HSE06 on r²SCAN geometries run on amorphous In-Zn oxide (In:Zn = 5:1), O atom (neighbours Zn at 2.02 Å (which has 4 O), In at 2.21 Å (6 O), In at 2.22 Å (6 O), In at 2.22 Å (6 O); 2.7 Å from the defect) at an O vacancy holding two H (charge +1; as two H on metals; the missing O was bonded to 3 In; nearest metals In at 2.1 Å, In at 2.1 Å, In at 2.2 Å, Zn at 3.3 Å and Zn at 3.4 Å) (remark: a learned potential made the glass; the structure isn't a minimum in HSE06; this form is never the stable one in HSE06) finished: Ns↑ − Ns↓ in the atom's PAW sphere = 0.003 electrons, p component of the local spin magnetization in the PAW sphere = 0.074 electrons
DFT (r2SCAN) run on amorphous In-Zn-O with In:Zn = 1:1, Zn atom (neighbours O at 1.96, 1.98, 1.98 and 2.04 Å; H at 1.71 Å; nearest metal Zn at 2.71 Å; 1.71 Å from the defect) at interstitial H (charge 0; as H on metal; nearest metals Zn at 1.7 Å, In at 2.1 Å, Zn at 2.4 Å, Zn at 2.9 Å and In at 3.0 Å) (remark: a learned potential made the glass; the structure isn't a minimum in HSE06; this form is never the stable one in HSE06) finished: Ns↑ − Ns↓ in the atom's PAW sphere = -0.012 electrons, p component of the local spin magnetization in the PAW sphere = -0.005 electrons, local d spin magnetization in the PAW sphere = 0.086 electrons
LAK on r²SCAN geometries run on InGaZnO4 (amorphous, low density, 4.75 g/cm³), Zn atom (neighbours O at 1.91, 1.96, 1.96 and 2.19 Å; nearest metal Ga at 2.69 Å; 2.92 Å from the defect) at an O vacancy (charge +1; the missing O was bonded to 1 In, 1 Ga and 2 Zn; nearest metals Zn at 2.1 Å, Ga at 2.2 Å, In at 2.4 Å, Zn at 2.9 Å and Zn at 2.9 Å) (remark: a learned potential made the glass; this form is never the stable one in HSE06) finished: Ns↑ − Ns↓ in the atom's PAW sphere = 0.004 electrons, p component of the local spin magnetization in the PAW sphere = 0.004 electrons, local d spin magnetization in the PAW sphere = 0.003 electrons
HSE06 on r²SCAN geometries run on a-InGaZnO (In:Ga:Zn = 1:4:1), Ga atom (neighbours O at 1.83, 1.86, 1.86 and 1.89 Å; nearest metal Ga at 2.82 Å; 2.0 Å from the defect) at an O vacancy (charge +1; the missing O was bonded to 1 In and 2 Ga; nearest metals Ga at 1.8 Å, Ga at 2.0 Å, In at 3.1 Å, Ga at 3.2 Å and Zn at 3.3 Å) (remark: a learned potential made the glass; this form is never the stable one in HSE06) finished: Ns↑ − Ns↓ in the atom's PAW sphere = 0.006 electrons, p component of the local spin magnetization in the PAW sphere = 0.012 electrons, local d spin magnetization in the PAW sphere = 0.009 electrons
DFT (r2SCAN) run on amorphous In-Zn-O with In:Zn = 1:2, Zn atom (neighbours O at 1.93, 1.99 and 2.02 Å; nearest metal In at 2.80 Å; 1.91 Å from the defect) at an O vacancy (charge +1; the missing O was bonded to 4 Zn; nearest metals Zn at 1.9 Å, Zn at 1.9 Å, Zn at 2.0 Å, Zn at 2.4 Å and Zn at 3.4 Å) (remark: a learned potential made the glass; it may ionize in a larger cell; this form is never the stable one in HSE06) finished: Ns↑ − Ns↓ in the atom's PAW sphere = 0.024 electrons, p component of the local spin magnetization in the PAW sphere = 0.022 electrons, local d spin magnetization in the PAW sphere = 0.005 electrons
LAK on r²SCAN geometries run on a-InGaZnO (In:Ga:Zn = 2:3:1), Zn atom (neighbours O at 1.90, 1.99, 2.00 and 2.11 Å; nearest metal Ga at 2.82 Å; 5.11 Å from the defect) at an O vacancy (charge +1; the missing O was bonded to 1 In, 1 Ga and 1 Zn; nearest metals In at 1.9 Å, Zn at 2.3 Å, Ga at 2.6 Å, In at 3.0 Å and In at 3.2 Å) (remark: a learned potential made the glass; this form is never the stable one in HSE06) finished: Ns↑ − Ns↓ in the atom's PAW sphere = 0.002 electrons, p component of the local spin magnetization in the PAW sphere = 0.002 electrons, local d spin magnetization in the PAW sphere = 0.001 electrons
HSE06 on r²SCAN geometries run on amorphous In-Ga-Zn oxide (In:Ga:Zn = 4:2:3), In atom (neighbours O at 2.12, 2.19, 2.19, 2.23, 2.24 and 2.47 Å; nearest metal Zn at 3.09 Å; 4.97 Å from the defect) at an O vacancy (charge +1; the missing O was bonded to 3 In and 1 Zn; nearest metals Zn at 2.0 Å, In at 2.1 Å, In at 2.6 Å, In at 3.1 Å and Zn at 3.6 Å) (remark: a learned potential made the glass; it may ionize in a larger cell; this form is never the stable one in HSE06) finished: Ns↑ − Ns↓ in the atom's PAW sphere = 0.008 electrons, p component of the local spin magnetization in the PAW sphere = 0.004 electrons, local d spin magnetization in the PAW sphere = 0.001 electrons
DFT (r2SCAN) run on a-InGaZnO (In:Ga:Zn = 4:1:1), Ga atom (neighbours O at 1.79, 1.82 and 1.87 Å; nearest metal Zn at 2.74 Å; 1.77 Å from the defect) with the most spin in its sphere at an O vacancy (charge +1; the missing O was bonded to 1 In, 1 Ga and 2 Zn; nearest metals Ga at 1.8 Å, In at 2.3 Å, Zn at 2.3 Å, Zn at 2.5 Å and Zn at 3.4 Å) (remark: a learned potential made the glass; it may ionize in a larger cell; this form is never the stable one in HSE06) finished: Ns↑ − Ns↓ in the atom's PAW sphere = 0.080 electrons, p component of the local spin magnetization in the PAW sphere = 0.096 electrons, local d spin magnetization in the PAW sphere = 0.006 electrons
HSE06 on r²SCAN geometries run on amorphous Ga2O3, O atom (neighbours Ga at 1.88 Å (which has 5 O), Ga at 1.91 Å (3 O), Ga at 2.02 Å (5 O); 2.14 Å from the defect) at an O vacancy (charge +1; the missing O was bonded to 3 Ga; nearest metals Ga at 1.7 Å, Ga at 2.1 Å, Ga at 2.4 Å, Ga at 2.6 Å and Ga at 3.3 Å) (remark: a learned potential made the glass; this form is never the stable one in HSE06) finished: Ns↑ − Ns↓ in the atom's PAW sphere = 0.006 electrons, p component of the local spin magnetization in the PAW sphere = 0.062 electrons
DFT (r2SCAN) run on a-InGaZnO (In:Ga:Zn = 5:1:6), Zn atom (neighbours O at 1.87, 1.88 and 1.92 Å; nearest metal Zn at 3.03 Å; 2.02 Å from the defect) at an O vacancy (charge +1; the missing O was bonded to 1 In, 1 Ga and 2 Zn; nearest metals Ga at 1.7 Å, Zn at 1.8 Å, Zn at 2.0 Å, In at 2.6 Å and Zn at 3.3 Å) (remark: a learned potential made the glass; this form is never the stable one in HSE06) finished: Ns↑ − Ns↓ in the atom's PAW sphere = 0.003 electrons, p component of the local spin magnetization in the PAW sphere = 0.012 electrons, local d spin magnetization in the PAW sphere = 0.011 electrons
LAK on r²SCAN geometries run on amorphous In-Ga-Zn oxide (In:Ga:Zn = 10:1:1), In atom (neighbours O at 2.09, 2.11 and 2.27 Å; nearest metal In at 3.20 Å; 2.19 Å from the defect) with the most spin in its sphere at an O vacancy (charge +1; the missing O was bonded to 3 In and 1 Zn; nearest metals In at 2.2 Å, In at 2.2 Å, Zn at 2.7 Å, In at 2.8 Å and Zn at 3.7 Å) (remark: a learned potential made the glass; this form is never the stable one in HSE06) finished: Ns↑ − Ns↓ in the atom's PAW sphere = 0.158 electrons, p component of the local spin magnetization in the PAW sphere = 0.096 electrons, local d spin magnetization in the PAW sphere = -0.004 electrons
LAK on r²SCAN geometries run on amorphous Ga-Zn oxide (Ga:Zn = 1:5), Ga atom (neighbours O at 1.81, 1.84, 1.87 and 1.89 Å; nearest metal Zn at 2.84 Å; 4.74 Å from the defect) at an O vacancy (charge +1; the missing O was bonded to 1 Ga and 2 Zn; nearest metals Zn at 1.5 Å, Zn at 1.8 Å, Ga at 2.9 Å, Zn at 3.0 Å and Zn at 3.5 Å) (remark: a learned potential made the glass; it may ionize in a larger cell; this form is never the stable one in HSE06) finished: Ns↑ − Ns↓ in the atom's PAW sphere = 0.004 electrons, p component of the local spin magnetization in the PAW sphere = 0.003 electrons, local d spin magnetization in the PAW sphere = 0.001 electrons
LAK on r²SCAN geometries run on a-InGaZnO (In:Ga:Zn = 2:1:1), O atom (neighbours Ga at 1.83 Å (which has 4 O), Zn at 1.92 Å (3 O), Zn at 1.97 Å (3 O); 3.11 Å from the defect) at an O vacancy (charge +1; the missing O was bonded to 3 In and 1 Zn; nearest metals Zn at 1.9 Å, In at 2.0 Å, In at 2.4 Å, In at 2.7 Å and Zn at 3.5 Å) (remark: a learned potential made the glass; this form is never the stable one in HSE06) finished: Ns↑ − Ns↓ in the atom's PAW sphere = 0.005 electrons, p component of the local spin magnetization in the PAW sphere = 0.048 electrons
HSE06 on r²SCAN geometries run on amorphous In-Zn-O with In:Zn = 1:3, In atom (neighbours O at 2.07, 2.11, 2.12, 2.17 and 2.17 Å; nearest metal Zn at 2.95 Å; 3.2 Å from the defect) at interstitial H (charge 0; as H on metal; nearest metals Zn at 1.9 Å, Zn at 2.2 Å, Zn at 2.7 Å, Zn at 2.7 Å and Zn at 2.9 Å) (remark: a learned potential made the glass; this form is never the stable one in HSE06) finished: Ns↑ − Ns↓ in the atom's PAW sphere = -0.001 electrons, p component of the local spin magnetization in the PAW sphere = -0.001 electrons, local d spin magnetization in the PAW sphere = 0.000 electrons
LAK on r²SCAN geometries run on a-InGaZnO (In:Ga:Zn = 2:1:3), In atom (neighbours O at 2.08, 2.12, 2.18, 2.21, 2.27 and 2.29 Å; nearest metal Zn at 3.11 Å; 3.53 Å from the defect) at an O vacancy (charge +1; the missing O was bonded to 2 In and 2 Zn; nearest metals Zn at 2.0 Å, In at 2.1 Å, In at 2.4 Å, Zn at 2.8 Å and In at 3.4 Å) (remark: a learned potential made the glass; it may ionize in a larger cell; this form is never the stable one in HSE06) finished: Ns↑ − Ns↓ in the atom's PAW sphere = 0.003 electrons, p component of the local spin magnetization in the PAW sphere = -0.001 electrons, local d spin magnetization in the PAW sphere = 0.000 electrons
HSE06 on r²SCAN geometries run on a-InGaZnO (In:Ga:Zn = 1:1:4), In atom (neighbours O at 2.09, 2.11, 2.24, 2.34 and 2.49 Å; nearest metal Zn at 2.94 Å; 1.93 Å from the defect) with the most spin in its sphere at an O vacancy (charge +1; the missing O was bonded to 1 In, 1 Ga and 1 Zn; nearest metals In at 1.9 Å, Zn at 2.2 Å, Ga at 2.8 Å, Zn at 3.1 Å and Zn at 3.3 Å) (remark: a learned potential made the glass; it may ionize in a larger cell; this form is never the stable one in HSE06) finished: Ns↑ − Ns↓ in the atom's PAW sphere = 0.155 electrons, p component of the local spin magnetization in the PAW sphere = 0.055 electrons, local d spin magnetization in the PAW sphere = 0.006 electrons
DFT (r2SCAN) run on amorphous In-Ga-O with In:Ga = 1:2, O atom (neighbours Ga at 1.92 Å (which has 5 O), In at 2.12 Å (6 O), In at 2.12 Å (4 O); 4.43 Å from the defect) at an O vacancy holding one H (charge 0; as H on metal; the missing O was bonded to 1 In and 2 Ga; nearest metals Ga at 1.6 Å, Ga at 1.7 Å, In at 2.9 Å, Ga at 3.1 Å and Ga at 3.2 Å) (remark: a learned potential made the glass; this form is never the stable one in HSE06) finished: Ns↑ − Ns↓ in the atom's PAW sphere = 0.005 electrons, p component of the local spin magnetization in the PAW sphere = 0.056 electrons
HSE06 on r²SCAN geometries run on amorphous In-Ga oxide (In:Ga = 1:1), O atom (neighbours Ga at 1.92 Å (which has 4 O), Ga at 1.97 Å (4 O), In at 2.26 Å (4 O); 2.54 Å from the defect) at an O vacancy (charge +1; the missing O was bonded to 3 In and 1 Ga; nearest metals In at 1.9 Å, In at 2.1 Å, Ga at 2.4 Å, In at 2.6 Å and In at 3.8 Å) (remark: a learned potential made the glass; this form is never the stable one in HSE06) finished: Ns↑ − Ns↓ in the atom's PAW sphere = 0.006 electrons, p component of the local spin magnetization in the PAW sphere = 0.052 electrons
HSE06 on r²SCAN geometries run on amorphous Ga-Zn oxide (Ga:Zn = 1:1), H atom (neighbours Zn at 1.76 Å (which has 4 O), Zn at 1.89 Å (4 O); nearest O at 2.27 and 2.30 Å) with the most spin in its sphere at interstitial H (charge 0; as H on metal; nearest metals Zn at 1.8 Å, Zn at 1.9 Å, Ga at 2.5 Å, Ga at 3.2 Å and Zn at 3.5 Å) (remark: a learned potential made the glass; the structure isn't a minimum in HSE06; this form is never the stable one in HSE06) finished: Ns↑ − Ns↓ in the atom's PAW sphere = 0.242 electrons
LAK on r²SCAN geometries run on amorphous In-Ga-Zn oxide (In:Ga:Zn = 1:3:6), O atom (neighbours Ga at 1.86 Å (which has 3 O), Ga at 1.87 Å (4 O), Zn at 1.95 Å (5 O); 3.17 Å from the defect) at an O vacancy (charge +1; the missing O was bonded to 1 In, 1 Ga and 1 Zn; nearest metals Ga at 2.1 Å, In at 2.1 Å, Zn at 2.5 Å, Zn at 3.2 Å and Ga at 3.4 Å) (remark: a learned potential made the glass; this form is never the stable one in HSE06) finished: Ns↑ − Ns↓ in the atom's PAW sphere = 0.006 electrons, p component of the local spin magnetization in the PAW sphere = 0.035 electrons
LAK on r²SCAN geometries run on a-InGaZnO (In:Ga:Zn = 3:1:2), In atom (neighbours O at 2.08, 2.10, 2.17, 2.17 and 2.25 Å; nearest metal In at 2.98 Å; 2.09 Å from the defect) at an O vacancy (charge +1; the missing O was bonded to 2 In and 1 Ga; nearest metals In at 1.9 Å, In at 2.1 Å, Ga at 2.3 Å, In at 3.3 Å and In at 3.7 Å) (remark: a learned potential made the glass; it may ionize in a larger cell; this form is never the stable one in HSE06) finished: Ns↑ − Ns↓ in the atom's PAW sphere = 0.034 electrons, p component of the local spin magnetization in the PAW sphere = 0.042 electrons, local d spin magnetization in the PAW sphere = 0.012 electrons
HSE06 on r²SCAN geometries run on a-InGaZnO (In:Ga:Zn = 1:2:1), O atom (neighbours Ga at 1.94 Å (which has 5 O), Ga at 1.97 Å (3 O), Zn at 1.99 Å (4 O), Zn at 2.15 Å (5 O); 2.97 Å from the defect) at an O vacancy (charge +1; the missing O was bonded to 1 In and 2 Ga; nearest metals Ga at 1.7 Å, In at 2.0 Å, Ga at 2.4 Å, Zn at 2.7 Å and Ga at 3.6 Å) (remark: a learned potential made the glass; this form is never the stable one in HSE06) finished: Ns↑ − Ns↓ in the atom's PAW sphere = 0.004 electrons, p component of the local spin magnetization in the PAW sphere = 0.047 electrons
HSE06 on r²SCAN geometries run on amorphous Ga-Zn oxide (Ga:Zn = 1:2), O atom (neighbours Zn at 1.83 Å (which has 3 O), Zn at 1.87 Å (4 O), Zn at 1.90 Å (3 O); 3.05 Å from the defect) at an O vacancy (charge +1; the missing O was bonded to 1 Ga and 3 Zn; nearest metals Zn at 1.6 Å, Zn at 1.9 Å, Zn at 2.2 Å, Ga at 3.2 Å and Zn at 3.2 Å) (remark: a learned potential made the glass; this form is never the stable one in HSE06) finished: Ns↑ − Ns↓ in the atom's PAW sphere = 0.008 electrons, p component of the local spin magnetization in the PAW sphere = 0.052 electrons
LAK on r²SCAN geometries run on In2O3 in the amorphous phase, O atom (neighbours In at 2.04 Å (which has 4 O), In at 2.22 Å (6 O), In at 2.29 Å (6 O), In at 2.42 Å (6 O); 3.42 Å from the defect) at an O vacancy (charge +1; the missing O was bonded to 4 In; nearest metals In at 2.0 Å, In at 2.2 Å, In at 2.3 Å, In at 2.7 Å and In at 3.4 Å) (remark: a learned potential made the glass; it may ionize in a larger cell; this form is never the stable one in HSE06) finished: Ns↑ − Ns↓ in the atom's PAW sphere = 0.003 electrons, p component of the local spin magnetization in the PAW sphere = 0.038 electrons
DFT (r2SCAN) run on amorphous Ga-Zn oxide (Ga:Zn = 5:1), Ga atom (neighbours O at 1.90, 1.91, 1.91, 1.97 and 2.01 Å; nearest metal Ga at 2.84 Å; 5.17 Å from the defect) at an O vacancy (charge +1; the missing O was bonded to 3 Ga; nearest metals Ga at 1.9 Å, Ga at 2.1 Å, Ga at 2.4 Å, Ga at 2.4 Å and Ga at 3.2 Å) (remark: a learned potential made the glass; this form is never the stable one in HSE06) finished: Ns↑ − Ns↓ in the atom's PAW sphere = 0.002 electrons, p component of the local spin magnetization in the PAW sphere = 0.002 electrons, local d spin magnetization in the PAW sphere = 0.001 electrons
DFT (r2SCAN) run on a-InGaZnO (In:Ga:Zn = 1:3:2), Ga atom (neighbours O at 1.81, 1.83 and 1.86 Å; nearest metal Zn at 2.82 Å; 1.77 Å from the defect) with the most spin in its sphere at an O vacancy (charge +1; the missing O was bonded to 2 Ga and 1 Zn; nearest metals Ga at 1.8 Å, Ga at 1.8 Å, Zn at 2.1 Å, Ga at 2.9 Å and Zn at 3.5 Å) (remark: a learned potential made the glass; this form is never the stable one in HSE06) finished: Ns↑ − Ns↓ in the atom's PAW sphere = 0.051 electrons, p component of the local spin magnetization in the PAW sphere = 0.078 electrons, local d spin magnetization in the PAW sphere = 0.009 electrons
LAK on r²SCAN geometries run on amorphous In-Ga-O with In:Ga = 1:5, Ga atom (neighbours O at 1.86, 1.86, 1.89 and 1.89 Å; H at 2.07 Å; nearest metal In at 2.98 Å; 2.07 Å from the defect) at interstitial H (charge 0; as H on metal; nearest metals Ga at 2.1 Å, Ga at 2.1 Å, Ga at 2.6 Å, Ga at 3.0 Å and Ga at 3.1 Å) (remark: a learned potential made the glass; this form is never the stable one in HSE06) finished: Ns↑ − Ns↓ in the atom's PAW sphere = -0.007 electrons, p component of the local spin magnetization in the PAW sphere = -0.005 electrons, local d spin magnetization in the PAW sphere = 0.011 electrons
HSE06 on r²SCAN geometries run on amorphous In-Ga-Zn oxide (In:Ga:Zn = 5:1:3), Zn atom (neighbours O at 1.95, 1.98, 2.00 and 2.01 Å; H at 1.79 Å; nearest metal Ga at 2.84 Å; 1.79 Å from the defect) at interstitial H (charge 0; as H on metal; nearest metals Zn at 1.8 Å, In at 2.0 Å, In at 2.7 Å, Zn at 2.9 Å and Zn at 3.6 Å) (remark: a learned potential made the glass; the structure isn't a minimum in HSE06; this form is never the stable one in HSE06) finished: Ns↑ − Ns↓ in the atom's PAW sphere = -0.012 electrons, p component of the local spin magnetization in the PAW sphere = -0.006 electrons, local d spin magnetization in the PAW sphere = 0.068 electrons
DFT (r2SCAN) run on amorphous Ga-Zn-O with Ga:Zn = 2:1, O atom (neighbours Ga at 1.91 Å (which has 4 O), Ga at 1.94 Å (4 O), Ga at 1.96 Å (4 O); 2.22 Å from the defect) at an O vacancy (charge +1; the missing O was bonded to 3 Ga; nearest metals Ga at 1.6 Å, Ga at 1.8 Å, Ga at 1.9 Å, Ga at 3.3 Å and Zn at 3.5 Å) (remark: a learned potential made the glass; it may ionize in a larger cell; this form is never the stable one in HSE06) finished: Ns↑ − Ns↓ in the atom's PAW sphere = 0.013 electrons, p component of the local spin magnetization in the PAW sphere = 0.044 electrons
HSE06 on r²SCAN geometries run on amorphous In-Ga-Zn oxide (In:Ga:Zn = 3:2:1), Ga atom (neighbours O at 1.82, 1.82 and 1.87 Å; nearest metal In at 3.20 Å; 1.78 Å from the defect) with the most spin in its sphere at an O vacancy (charge +1; the missing O was bonded to 1 In and 2 Ga; nearest metals Ga at 1.8 Å, Ga at 2.1 Å, In at 2.6 Å, Ga at 3.3 Å and Zn at 3.6 Å) (remark: a learned potential made the glass; it may ionize in a larger cell; this form is never the stable one in HSE06) finished: Ns↑ − Ns↓ in the atom's PAW sphere = 0.088 electrons, p component of the local spin magnetization in the PAW sphere = 0.096 electrons, local d spin magnetization in the PAW sphere = 0.008 electrons